We ran HSE06 hybrid DFT on Ba_Al in cubic aluminium phosphide (remark: not checked against measurements) and found that its highest stable charge q is 1 e and its lowest stable net charge is -1 e.

When C on Si's site next to Ge on Si's site in beta-Si3N4 (P63/m) (net spin 1 μB at charge -1 and 0 μB at charge -2) is calculated with HISS (remark: such values missed their lab check), the Franck–Condon relaxation energy in charge state -1 after a vertical transition from charge state -2 is 2.05 eV, the electron–phonon coupling strength (Huang–Rhys factor) in charge state -1, from the geometry of charge state -2 is 36, the effective harmonic phonon energy of the q = -1 potential energy curve in the -1/-2 configuration coordinate diagram is 54 meV, the Franck–Condon relaxation energy in charge state -2 after a vertical transition from charge state -1 is 1.59 eV, the electron–phonon coupling strength (Huang–Rhys factor) in charge state -2, from the geometry of charge state -1 is 19 and the effective harmonic phonon energy of the q = -2 potential energy curve in the -1/-2 configuration coordinate diagram is 77 meV.

When an O atom (bonded to 2 In and 2 Zn at 2.03 to 2.16 Å) in amorphous In-Ga-Zn oxide (In:Ga:Zn = 1:3:6) (defect-free, quenched sample 6) is calculated with r2SCAN meta-GGA (remark: such values missed their lab check; a learned potential made the glass; the sign means little, as η is near 1), the C_Q(¹⁷O) is 3.18 MHz and the electric-field-gradient (EFG) asymmetry η is 0.98.

When a loss peak (mostly the O-C stretch of CH3 bonded to O) in the infrared difference spectrum (after less before, reacting groups only, field normal to the surface, 20 cm-1 line width) of the step O-Hf(OMe)3* + H2S → O-Hf(OMe)2(SH)* + MeOH (earlier: Hf(OMe)4 monomer binds at O-H and loses OMe as MeOH) on hydroxylated (101) face of α-cristobalite SiO2 with 4.9 OH nm⁻² present as single silanols (1.6 nm² supercell) is calculated with r2SCAN+rVV10 (remark: such values missed their lab check in r2SCAN+rVV10; the product may have lower forms), the harmonic vibrational wavenumber ν̃ is 1206 cm⁻¹.

When the reaction O-InMe2* + H2O → O-InMe(OH)* + CH4 (co-reactant's ligand exchange; following O-H* + InMe3 → O-InMe2* + CH4; the grafted In is bonded to one O and one OH of the surface) on hydroxylated α-Al2O3 (0001) with a bridging OH density of 15.3 nm⁻² (1.37 nm² surface cell) is calculated with r2SCAN+rVV10, the energy of the slab's highest occupied state with respect to vacuum after reaction and desorption of any gaseous byproduct is -5.47 eV, the vacuum-referenced LUMO level of the slab after the step and desorption of any gaseous product is -0.98 eV and the difference in surface-normal dipole per cell, reacted surface without any gaseous product minus the step's starting surface (positive towards the vacuum) is -0.11 e Å.

When gaseous Ru(CO)4(PMe3) (name: tetracarbonyl(trimethylphosphine)ruthenium) is calculated with G0W0@ωB97X-D3(BJ)//ωB97X-D3(BJ) (remark: not checked against measurements), the BE of occupied level 1 (levels counted from the highest, degeneracies grouped) is 7.6 eV, the BE of occupied level 2 (levels counted from the highest, degeneracies grouped) is 9.4 eV, the BE of occupied level 3 (levels counted from the highest, degeneracies grouped) is 10.6 eV, the BE of occupied level 4 (levels counted from the highest, degeneracies grouped) is 12.7 eV, the BE of occupied level 5 (levels counted from the highest, degeneracies grouped) is 14.4 eV and the BE of occupied level 6 (levels counted from the highest, degeneracies grouped) is 14.6 eV.

We ran ωB97M-V//r2SCAN+rVV10 on HBr adsorbed on fluorinated monoclinic ZrO2(001) with 7.5 bridging F per nm² (coverage 0.93 per nm², reacted: split into Br (on Zr) and H (on O), 1 Br-H bond opened) (remark: not checked against measurements; other products may be lower) and found that its E_ads for reactive adsorption from the gas phase (negative if exothermic) is -1.38 eV.

When the reaction NiCp(NO)* + H* → Ni(NO)* + CpH* on Ni-terminated δ-Ni2Si(100) (axes b < a < c) is calculated with harmonic transition-state theory on rev-vdW-DF2 (remark: this method missed its lab check on barriers; an adsorbate's ring lies on the surface, and has nearly left its metal; the saddle is only one stage's, and another may be higher; DFT didn't follow the whole path), the log10 of the forward rate coefficient in s⁻¹ per surface site at 200 °C, for unit coverages of the reactants is 6.6, the log10 of the forward rate coefficient in s⁻¹ per surface site at 300 °C, for unit coverages of the reactants is 7.6 and the log10 of the forward rate coefficient in s⁻¹ per surface site at 400 °C, for unit coverages of the reactants is 8.4.

We ran HSE06 hybrid DFT on interstitial H near the interface of Al2O3 on In-terminated InP(001) (1.7 Å into the InP from interface 2, the lower cation-terminated (001) face of InP against Al2O3, bonded to 1 P at charge +1, bonded to 1 P at charge -1) (remark: one site in one model; one charge is only metastable; its depth differs with its charge; this method missed its lab check) and found that its Fermi level position above the InP VBM where the stable charge state changes between +1 and -1 is 1.42 eV, its trap level (+1/-1) below E_C of InP is -0.10 eV, its thermodynamic transition level ε(+1/-1) relative to the valence band maximum of amorphous Al2O3 is 2.72 eV and its E_C − E_t (+1/-1, a-Al2O3) is 2.72 eV.

We ran PBEsol on HSE06 geometries on the C_N-Si_Al complex in aluminium nitride (q = +1, S = 1/2, approximate Cs symmetry) and found that its N↑ − N↓ summed over all Al atoms is 0.12 electrons, its N↑ − N↓ summed over all C atoms is 0.51 electrons, its N↑ − N↓ summed over all N atoms is 0.37 electrons and its N↑ − N↓ summed over all Si atoms is 0.01 electrons.

We ran r2SCAN meta-GGA on diffusion of the pair of substitutional Cl and a vacancy on Ru sites along the Σ5 (310)[001] symmetric tilt grain boundary in CsCl-type RuAl (remark: not checked against measurements) and found that its migration energy barrier in the [001] direction is 1.63 eV.

We ran optB86b-vdW on r2SCAN geometries on vacancy-mediated Ga diffusion in divanadium nitride (P-31m, no. 162) (substitutional on the V site, paired with a V vacancy, chemical potentials limited by the elemental phases or spontaneous vacancy formation, competing compounds neglected) (remark: the same calculation in r2SCAN missed its lab check; diffusion in real samples may be far faster) and found that its activation energy of diffusion with equilibrium vacancies, V-rich is 5.24 eV and its activation energy of diffusion with equilibrium vacancies, N-rich is 3.59 eV.

We ran HSE06 on r2SCAN geometries on the metal atom (of those within 4 Å) whose 1s level changes most at an O vacancy (charge +2) in amorphous In-Ga oxide (In:Ga = 1:2) (remark: such values missed their lab check; a learned potential made the glass; some sites include a lasting rearrangement of the glass) and found that its ⁷¹Ga nuclear quadrupole coupling constant C_Q (mean absolute value, 21 sites with Ga in that position) is 29.5 MHz, its minimum absolute ⁷¹Ga quadrupolar coupling constant C_Q among 21 sites where that atom is Ga is 11.5 MHz, its greatest absolute value of e²qQ/h (C_Q) for ⁷¹Ga among 21 such sites occupied by gallium is 66.8 MHz, its 1σ site-to-site scatter of the unsigned ⁷¹Ga quadrupole coupling C_Q (e²qQ/h) for 21 sites where the atom in question is Ga is 16.4 MHz, its average absolute C_Q of ⁷¹Ga, 3 sites with 3 O neighbours is 64.9 MHz and its average absolute C_Q of ⁷¹Ga, 16 sites with 4 O neighbours is 24.4 MHz.

We ran B3LYP-D4/C-PCM on the first intermediate in the aqueous cleavage of the Si-O bond of Si(OH)3-OB(OH)2 (a cluster model of borosilicate glass) by HF2⁻ with NH4⁺ (3 further explicit waters, etchant at 1 mol/L, its parts already together, associative path; at this point: adduct) and found that its Si-O bond distance (bond to the leaving group) is 1.716 angstrom, its internuclear separation R(Si–F) of the new bond is 1.737 angstrom and its angle between the newly formed bond and the leaving-group bond is 177 °.

We ran HSE06 hybrid DFT on near-interface V_Ga, fully strained (pseudomorphic) Al0.5Ga0.5N on GaN(0001) (GaN side of interface 1, the Ga-face (0001) of GaN facing Al0.5Ga0.5N, 6.2 Å in, 4 N neighbours) (remark: one site in one model; this method missed its lab check) and found that its E_T,vert(0→-1) − E_V(GaN) is 1.84 eV, its Franck-Condon shift in the final state of the 0 → -1 charge transition is 0.45 eV, its E_T,vert(-1→0) − E_V(GaN) is 0.91 eV, its Franck-Condon shift in the final state of the -1 → 0 charge transition is 0.48 eV and its configuration-coordinate difference ΔQ between the 0 and -1 charge states is 1.7 amu^½ Å.

When H_i in gallium(III) antimonide (q = +1, defect density 1×10²⁰ cm⁻³, RTA at 300 K, without phonon-carrier scattering) is calculated with PBEsol (partly with r2SCAN force constants) + T-matrix and Boltzmann transport (remark: the same calculation in r2SCAN missed its lab check on dopants that give free carriers; the defect's scattering is probably a little low; the host's gap nearly or wholly closes in this functional; rough, as an atom is too loosely held to be harmonic), the vibrational frequency below which modes carry 50% of the phonon heat flux is 0.96 THz and the MFP below which phonons contribute 50% of the lattice thermal conductivity is 290 nm.

When an In atom (bonded to 4 O; to 5 O without the defect; 2.69 Å from the defect) at an O vacancy (charge +2; the missing O was bonded to 4 In; nearest metals In at 2.2 Å, In at 2.4 Å, In at 2.5 Å, In at 2.7 Å and In at 3.6 Å) in amorphous multicomponent oxide with In, Ga and Zn cations in a mole ratio of 4:1:1 is calculated with HSE06 on r2SCAN geometries (remark: such values missed their lab check, which had only other elements; a learned potential made the glass), the ¹¹⁵In C_Q is 347 MHz.

When the gas-phase ligand exchange WO2Cl2 + SiH2Cl2 → WH(O)2Cl + SiHCl3 is calculated with transition-state theory with Eckart tunneling on PW6B95-D3(BJ)//ωB97X-D3(BJ) (remark: not checked against measurements), the log₁₀[k_∞(100 °C)/(cm³ molec⁻¹ s⁻¹)] is -29.0, the log₁₀[k_∞(200 °C)/(cm³ molec⁻¹ s⁻¹)] is -26.1, the log₁₀[k_∞(300 °C)/(cm³ molec⁻¹ s⁻¹)] is -24.2 and the log₁₀[k_∞(400 °C)/(cm³ molec⁻¹ s⁻¹)] is -22.8.

When Fe_Ta in tantalum disilicide (P6222, no. 180) is calculated with PBEsol on r2SCAN geometries, the Fe magnetic moment is 0 Bohr magnetons.

When interstitial carbon near the 4H-SiC(11-20)/SiO2 interface (depth 6.3 Å on the 4H-SiC side of interface 2, 1-C/2-Si bonded at q = +2, 1-C/3-Si bonded at q = -2) is calculated with HSE06 hybrid DFT (remark: one site in one model; this method missed its lab check), the C-13 A_iso for the atom with the most unpaired spin in the +1 charge state is 23.4 MHz.

When fcc Cu Σ9 (221)[1-10] symmetrical tilt grain boundary with Hf impurity (solute at the most compressed Cu site of the GB, 1 atom per 0.77 nm²) is calculated with r2SCAN meta-GGA (remark: this method missed its lab check), the segregation energy ΔE_seg from a bulk Cu substitutional site (negative if bound) is 0.03 eV.

We ran r2SCAN-D4//ωB97X-D3(BJ) on the exchange reaction VOCl3(g) + AlI3(g) → VOCl2I(g) + AlClI2(g) (remark: not checked against measurements) and found that its enthalpy of reaction at 298 K is -10.0 kJ/mol.

We ran r2SCAN meta-GGA on Be on In's site next to P on In's site in zinc-blende InP (F-43m) (charge -1, atom: P with 3 In at 2.49 to 2.51 Å and 1 P at 2.85 Å, 2.9 Å from the defect) and found that its QTAIM atomic charge of P in the ground state is -0.74 e and its defect-induced change in the Bader charge on phosphorus is 0.08 e.

When the band of the symmetric N-C stretch of CH3 bonded to N (one mode per cell) at the reacting site before the step NMe2* + H* → HNMe2 (earlier: HNMe2 dissociates at a bond to H) on adsorbate-free Ir(111) (1.0 nm² supercell) is calculated with rev-vdW-DF2 (remark: such values missed their lab check in r2SCAN+rVV10), the harmonic vibrational wavenumber ν̃ is 894 cm⁻¹.

We ran r2SCAN+rVV10 on layered hexagonal (held flat) Al0.67Sc0.33N with Mg on 2.08% of the cation sites and Si on 2.08% of the cation sites (stress-free, one quasi-random Al30Sc16SiMgN48 cell) (remark: not checked against measurements) and found that its cell length a is 3.433 angstrom and its c-axis length is 4.274 angstrom.

We ran collision-limit rate theory on PBE0-D3(BJ)//ωB97X-D3(BJ) on the exchange reaction Sc(C2H5)Cl2(g) + Zn(C2H5)2(g) → Sc(C2H5)2Cl(g) + Zn(C2H5)Cl(g) (remark: not checked against measurements; no saddle was found, and the real rate may be far lower) and found that its base-10 logarithm of an upper limit to the limiting high-pressure rate constant k_∞ in cm³ molecule⁻¹ s⁻¹ at 100 °C is -18.4, its base-10 logarithm of an upper limit to the limiting high-pressure rate constant k_∞ in cm³ molecule⁻¹ s⁻¹ at 200 °C is -16.5, its base-10 logarithm of an upper limit to the limiting high-pressure rate constant k_∞ in cm³ molecule⁻¹ s⁻¹ at 300 °C is -15.3 and its base-10 logarithm of an upper limit to the limiting high-pressure rate constant k_∞ in cm³ molecule⁻¹ s⁻¹ at 400 °C is -14.5.

When a slab model of the orthorhombic Pca21 Hf0.5Zr0.5O2 (001) surface (free-standing, 6 cation layers) (polar axis ∥ c, Hf–Zr alternating planes, 1×2 cell, 2(OH⁻ on +P face + H⁺ on −P face), 1 Be on Hf and 1 V_O per 53 Å² cell, dopants away from both surfaces in the middle layers) is calculated with r2SCAN+rVV10 (remark: not checked against measurements; the doped film is only metastable; sensitive to the arrangement of H; the k-mesh can miss a band edge), the IE (positive polar face) is 7.12 eV, the ionization energy of the negative polar surface is 5.40 eV, the EA of the positively polarized surface is 3.41 eV, the electron affinity (negative polarization face) is 1.68 eV and the calculated band gap E_g (counting any surface states) is 3.7 eV.

We ran ωB97M-V/SMD//B3LYP-D4 on the aqueous-phase H2O + Si(OH)3-Si(OH)3 step cleaving the Si-Si bond (cluster representation of silicon) (+3 explicit H2O, pure H2O, associative) (remark: this method missed its lab check) and found that its relative Gibbs energy of the pre-reactive complex (25 °C, separated reactants as zero) is 10.6 kJ/mol, its free energy of intermediate 1 (adduct) at 25 °C with respect to the separated reactants is 85.2 kJ/mol, its Gibbs free energy of TS2 (Si–Si bond cleavage) relative to the separated reactants at 25 °C is 107.5 kJ/mol, its ΔG(separated reactants → Int2) at 25 °C, with the bond cleaved and a new substituent on the central atom is 59.5 kJ/mol, its Gibbs free energy of TS3 (3 H transfers) relative to the separated reactants at 25 °C is 89.6 kJ/mol and its ΔG_PC relative to isolated reactants (T = 25 °C) is -126.1 kJ/mol.

We ran BEEF-vdW on rescaled rev-vdW-DF2 geometries on Ga in place of one Si atom 5.0 Å below the Si/Ti-terminated TiSi(210) surface (axes b < c < a) (remark: the same calculation in rev-vdW-DF2 missed its lab check on pure metals) and found that its formation energy of substitutional Ga at the Si site relative to GaH3(g) − 3/2 H2(g) and Si(s) is -0.65 eV.

We ran r2SCAN+rVV10//rev-vdW-DF2 on NO on Ru(0001) with 1.3 hfac nm⁻² preadsorbed (1.59 nm² cell, hfac: hexafluoroacetylacetonate) (remark: the same calculation in rev-vdW-DF2 missed its lab check on clean surfaces; the clean surface's cell may differ in width) and found that its E_ads − E_ads(clean surface), positive if weaker is -0.05 eV.

When an In atom (with a share of the trapped electrons; neighbours O at 2.08, 2.11 and 2.18 Å; nearest metal Ga at 2.71 Å; 1.66 Å from the defect) at an O vacancy (charge 0; the missing O was bonded to 2 In and 1 Ga; nearest metals Ga at 1.5 Å, In at 1.7 Å, In at 2.5 Å, Ga at 2.8 Å and Zn at 3.1 Å) in amorphous multicomponent oxide with In, Ga and Zn cations in a mole ratio of 2:3:1 is calculated with r2SCAN meta-GGA (remark: such values missed their lab check, which had only other elements; a learned potential made the glass), the ¹¹⁵In C_Q is -381 MHz and the electric-field-gradient (EFG) asymmetry η is 0.35.

When the reaction of Sn(CH3)2F2 with HF to form Sn(CH3)F3 and CH4 in the gas phase is calculated with PW6B95-D3(BJ)//ωB97X-D3(BJ), the enthalpy of reaction at 298 K is -64.3 kJ/mol.